First-principles data

orthorhombic Ag₂SbS₃ (space group Imm2)
functional: r2SCAN+rVV10
real dielectric function ε1(633 nm): 4.4
optical dielectric constant (imaginary part, 633 nm): 2.3

Pt15CuZn4 (space group P4/mmm)
functional: r²SCAN
real dielectric function ε1(633 nm): -12
optical dielectric constant (imaginary part, 633 nm): 22

SrLa8Co2 (space group C2/m)
functional: r²SCAN
real dielectric function ε1(633 nm): -5.1
optical dielectric constant (imaginary part, 633 nm): 23

ErNiGe2 (space group Immm)
functional: r²SCAN
real dielectric function ε1(633 nm): 4.2
optical dielectric constant (imaginary part, 633 nm): 19

cubic Mn₂TaGa (space group Fm3̄m)
functional: r²SCAN
real dielectric function ε1(633 nm): 2.2
optical dielectric constant (imaginary part, 633 nm): 18

orthorhombic Ca₂AgGa₃ (space group Fmmm)
functional: r²SCAN
real dielectric function ε1(633 nm): -4.6
optical dielectric constant (imaginary part, 633 nm): 17

orthorhombic Ti₂Zn₂Ga (space group Cmmm)
functional: r²SCAN
real dielectric function ε1(633 nm): -4.0
optical dielectric constant (imaginary part, 633 nm): 17

tetragonal MgGa₆Sn (space group P4/mmm)
functional: r²SCAN
real dielectric function ε1(633 nm): -52
optical dielectric constant (imaginary part, 633 nm): 25

Y3Ag4SnS8 (space group R-3m)
functional: r²SCAN
real dielectric function ε1(633 nm): 8.7
optical dielectric constant (imaginary part, 633 nm): 3.7

Nb₂CuC MAX phase
functional: r²SCAN
real dielectric function ε1(633 nm): 2.6
optical dielectric constant (imaginary part, 633 nm): 19

YAg3 (space group Pm-3n)
functional: r²SCAN
real dielectric function ε1(633 nm): -5.7
optical dielectric constant (imaginary part, 633 nm): 31

tetragonal MgHfSb (space group P4/nmm)
functional: r²SCAN
real dielectric function ε1(633 nm): 18
optical dielectric constant (imaginary part, 633 nm): 15

tetragonal Hf₂TiNbO (space group P4/mmm)
functional: r²SCAN
real dielectric function ε1(633 nm): -4.9
optical dielectric constant (imaginary part, 633 nm): 20

Ba3GeCl2 (space group Immm)
functional: r2SCAN+rVV10
real dielectric function ε1(633 nm): 3.6
optical dielectric constant (imaginary part, 633 nm): 5.4

orthorhombic Ca₂Zn₃In₅ (space group Ibam)
functional: r²SCAN
real dielectric function ε1(633 nm): -4.3
optical dielectric constant (imaginary part, 633 nm): 30

Pd5PtCu2 (space group Pbam)
functional: r²SCAN
real dielectric function ε1(633 nm): -15
optical dielectric constant (imaginary part, 633 nm): 19